Fe3GeTe2 (FGT) (space group P63/mmc) was studied in r2SCAN+rVV10, where its energy of formation equals -0.08 eV per atom. Within HSE06 hybrid DFT, IrAsI (space group P-3m1) is found to have a calculated band gap of 1.09 eV. M'-type ytterbium tantalate was studied in r2SCAN meta-GGA, where its density equals 9.73 g/cm³, its energy above competing phases equals -57 meV/atom and its cohesive energy equals 6.92 eV/atom. Within r2SCAN meta-GGA, Hf2Ni2Sn (space group Pmn21) is found to have an energy of formation of -0.49 eV per atom. NbO (niobium monoxide) (space group Pm-3m) was studied in r2SCAN meta-GGA, where its density equals 7.23 g/cm³, its cohesive energy equals 6.85 eV/atom and its states at Fermi level equals 0.346 per eV per atom. In experiments on it, the density is 7.3 g/cm³ (cubic, theoretical density) and the cohesive energy is 7.3 eV per atom (heat of atomization of crystalline solid). Within r2SCAN meta-GGA, ScMgPd (space group P-62m) is found to have a bulk modulus of 86 GPa. Within PBEsol+U+V, FeF3 (iron(III) fluoride) (space group Pnma) (element: Fe) is found to have a mean U by linear response of 5.99 eV, a mean V to the ligands by linear response of 1.40 eV and a d share of the valence-band top by PBEsol+U+V of 15 %. Within GGA-PBE, LaAl (space group Pm-3m) is found to have a volume of 27.5 Å³ per atom. Within GGA-PBE, CeOsSi3 (space group I4mm) is found to have a density of 7.76 g/cm³, an energy above competing phases of -16 meV/atom, a cohesive energy of 5.94 eV/atom and a states at Fermi level of 0.69 per eV per atom. Within r2SCAN+rVV10, Mg(NH2)Br (space group C2221) is found to have an exfoliation energy of 10.1 meV/Å². CuAu-ordered Ga0.5Al0.5As was studied in a fit to the RPA's screening (on r2SCAN's bands), where its inverse range of the screening equals 1.19 Å⁻¹. CsNbN2 (space group I-42d) was studied in r2SCAN meta-GGA, where its calculated band gap equals 2.06 eV.